Simulation summary

Crystal  Symmetry  System  Functional  Remark  Result
amorphous In-Zn oxide (In:Zn = 5:1)  -  O atom (bonded to 3 In; 2.85 Å from the defect) at interstitial H (charge +1; as a hydroxyl; nearest metals In at 2.5 Å, In at 2.6 Å, In at 2.7 Å, In at 2.8 Å and Zn at 2.9 Å)  LAK on r2SCAN geometries  such values missed their lab check; a learned potential made the glass  ¹⁷O QCC (C_Q) 5.01 MHz
gaseous InCl(NMe2)  -  name: chloro(dimethylamido)indium  binary-encounter-Bethe (BEB) theory on G0W0 levels//ωB97X-D3(BJ)  not checked against measurements  E(σ_max) for electron-impact ionization 70 eV
copper (100) (clean starting surface, added chlorine coverage 3.9 nm⁻²)  -  recoil ejection of Cu from the surface, one trajectory following a 5.417 eV push of Cu directly away from the surface along its normal, 8 Cu-Cu and 1 Cu-Cl bonds holding it, 1.69 Å beneath the uppermost atom, 1.01 nm² cell at 0 K  r2SCAN molecular dynamics  -  vertical rise Δz of Cu at 137.19 fs 3.52 Å; vertical rise Δz of Cu at 181.85 fs 4.03 Å
As-doped wurtzite AlN (8.33% anion substitution)  -  Al₄₈N₄₄As₄ cell at zero stress, uniform ferroelectric switching through the h-BN-like structure  GGA-PBEsol  the same calculation in r2SCAN+rVV10 missed its lab check; real films switch at far lower fields  forward intrinsic coercive field (maximum-slope estimate from the switching path) 58.3 MV/cm; intrinsic coercive field for backward switching, from the steepest slope of the energy path 58.8 MV/cm
amorphous In-Ga-O with In:Ga = 1:5  -  Ga atom (bonded to 4 O; 2.68 Å from the defect) at an O vacancy holding one H (charge -1; as H on metal; the missing O was bonded to 1 In and 2 Ga; nearest metals Ga at 1.4 Å, Ga at 1.6 Å, In at 2.4 Å, Ga at 2.9 Å and Ga at 3.4 Å)  r²SCAN  not checked against measurements; a learned potential made the glass; metals trap two of the electrons, and in HSE06 such forms are almost never as stable as charge +1; without the cell's charged background, about 0.2 eV higher per unit of positive charge; with the core hole its sign may differ  initial-state gallium 1s core-electron binding energy minus its mean value in the film without defects -0.37 eV; initial-state Ga 1s core-level binding energy shift relative to the same atom in the defect-free structure -0.15 eV
monoclinic HfO₂  P2₁/c, monoclinic  Mg-for-Hf substitution next to a Sn-for-Hf substitution (MgHf–SnHf), charge -1, spin 1/2, about C1 symmetry, nucleus: Hf with 7 O at 2.03 to 2.21 Å, 2.17 Å from the atom with the most spin  PBEsol on HSE06 geometries  this charge is never the stable one  spin-up minus spin-down electron count in the atom's Voronoi cell -0.011 electrons
tetragonal GaAlSb₂  P4̄m2, tetragonal  Na interstitial (Naᵢ), ordered structure, atoms exchanged with the bulk elements  r2SCAN+rVV10 with HSE06 band edges  a lower state may be missing; not checked against measurements  formation energy with the Fermi level at midgap -0.01 eV; favoured charge state with the Fermi energy at the middle of the band gap 1 e
amorphous InGaZnO_x (In/Ga/Zn molar ratio 3/1/1)  -  Ga atom (with a share of the trapped electrons; neighbours O at 1.91, 1.91 and 2.01 Å; nearest metal In at 2.86 Å; 1.44 Å from the defect) at an O vacancy with one H 2.9 Å away (charge -1; as H on metal; the missing O was bonded to 2 In, 1 Ga and 1 Zn; the metals nearest to the vacant site are Ga at 1.4 Å, In at 2.0 Å, In at 2.2 Å, Zn at 2.4 Å and Ga at 3.2 Å)  LAK on r2SCAN geometries  such values missed their lab check; a learned potential made the glass; the structure isn't a minimum in HSE06; it may ionize in a larger cell; metals trap two of the electrons, and in HSE06 such forms are almost never as stable as charge +1  gallium-71 quadrupolar coupling C_Q -26.4 MHz; asymmetry ηQ of the quadrupole coupling tensor 0.65
adsorbate-free Pt (111) facet  -  Br atom (bonded to 3 Pt of the surface) of reacted HBr (split into Br (on Pt) and H (on Pt)), 0.94 nm⁻² coverage  r2SCAN ΔSCF on r2SCAN+rVV10 geometries  other products may be lower  Br 3d5/2 binding energy (referenced to the Fermi level, calibrated to one measured line) 68.94 eV
gaseous RuH(OSi(OH)(OSiH3)2)(chd)(CO)2  -  chd: 1,3-cyclohexadiene  ωB97X-D3(BJ)  -  electric dipole moment 4.52 D
amorphous In-Ga-Zn oxide (In:Ga:Zn = 10:1:1)  -  H atom (of a hydroxyl; nearest O at 0.975 and 1.92 Å; its O has In at 2.10 Å (which has 6 O), In at 2.26 Å (6 O), In at 2.32 Å (5 O); H at 2.17 Å) at two interstitial H from a split H2 (charge 0; as one H on metal and a hydroxyl; the metals nearest to either H are In at 1.9 Å, In at 2.0 Å, In at 2.5 Å, In at 2.6 Å and In at 2.7 Å)  r²SCAN  such values missed their lab check, which had only other elements; a learned potential made the glass  C_Q(²H) 0.262 MHz; asymmetry ηQ of the quadrupole coupling tensor 0.04
amorphous In-Ga-O with In:Ga = 1:2  -  O atom (neighbours Ga at 1.94 Å (which has 6 O), In at 2.19 Å (5 O), In at 2.22 Å (6 O), In at 2.27 Å (6 O); 2.46 Å from the defect) at interstitial H (charge -1; as H on metal; nearest metals In at 1.7 Å, In at 2.3 Å, Ga at 3.0 Å, In at 3.1 Å and Ga at 3.1 Å)  r²SCAN  not checked against measurements; a learned potential made the glass; usually not the lowest form at this charge; without the cell's charged background, about 0.2 eV higher per unit of positive charge; with the core hole its sign may differ  initial-state oxygen 1s core-electron binding energy minus its mean value in the film without defects -0.51 eV; initial-state O 1s core-level binding energy shift relative to the same atom in the defect-free structure -0.43 eV